{"formula": "TiOF", "sg": "P2/m", "xc": "r2SCAN+U", "bulk modulus K [GPa]": 175}
{"formula": "ScRhBi", "sg": "F-43m, no. 216", "xc": "r²SCAN", "bulk modulus K [GPa]": 109}
{"formula": "Ca2Pd3Ga", "sg": "R-3m, no. 166", "xc": "r²SCAN", "bulk modulus K [GPa]": 95}
{"formula": "Sr2Pt6GaB", "sg": "R-3m", "xc": "r²SCAN", "bulk modulus K [GPa]": 136}
{"formula": "Yb2Zn(SO4)2(TeO3)2", "sg": "P-1, no. 2", "xc": "r²SCAN", "bulk modulus K [GPa]": 43}
{"formula": "CaIr4Si3", "sg": "P4/mmm, no. 123", "xc": "r²SCAN", "bulk modulus K [GPa]": 184}
{"formula": "Cu2CdSiS4", "sg": "I-42m", "xc": "r²SCAN", "bulk modulus K [GPa]": 82}
{"formula": "ZnScGaO4", "sg": "Imma, no. 74", "xc": "r²SCAN", "bulk modulus K [GPa]": 176}
{"formula": "Y12Cu6Al", "sg": "Im-3", "xc": "r²SCAN", "bulk modulus K [GPa]": 58}
{"formula": "Ba3TeS2", "sg": "P-3m1, no. 164", "xc": "r2SCAN+rVV10", "bulk modulus K [GPa]": 41}
{"formula": "C16H20NiO10", "sg": "P-1", "xc": "r2SCAN+rVV10", "bulk modulus K [GPa]": 25}
{"formula": "Mg7InGa5", "sg": "Imm2, no. 44", "xc": "r²SCAN", "bulk modulus K [GPa]": 48}
{"formula": "NaBeB3O6", "sg": "Pna21, no. 33", "xc": "r²SCAN", "bulk modulus K [GPa]": 29}
{"formula": "CuSeF6", "sg": "P-1", "xc": "r²SCAN", "bulk modulus K [GPa]": 26}
{"formula": "ordered TaGa1.5Al1.5", "sg": "P-4m2, no. 115", "xc": "r²SCAN", "bulk modulus K [GPa]": 145}
{"formula": "Y3Mg2RhIr2Zn", "sg": "Amm2, no. 38", "xc": "r²SCAN", "bulk modulus K [GPa]": 101}
{"formula": "Tl2Ba4Cu2HgO10", "sg": "I4/mmm", "xc": "r²SCAN", "bulk modulus K [GPa]": 76}
{"formula": "CaZrWO6", "sg": "P-31c", "xc": "r²SCAN", "bulk modulus K [GPa]": 110}
{"formula": "LiCuO", "sg": "I4/mmm", "xc": "r²SCAN", "bulk modulus K [GPa]": 80}
{"formula": "YMg4Ga2", "sg": "Cmmm, no. 65", "xc": "r²SCAN", "bulk modulus K [GPa]": 54}
{"formula": "Sr2WO5", "sg": "Pnma, no. 62", "xc": "r²SCAN", "bulk modulus K [GPa]": 103}
{"formula": "TaVMo2B4", "sg": "Amm2", "xc": "r²SCAN", "bulk modulus K [GPa]": 308}
{"formula": "Ba3Pd3Ga", "sg": "C2/m, no. 12", "xc": "r²SCAN", "bulk modulus K [GPa]": 30}
{"formula": "NiTiS2", "sg": "Pnma", "xc": "r²SCAN", "bulk modulus K [GPa]": 109}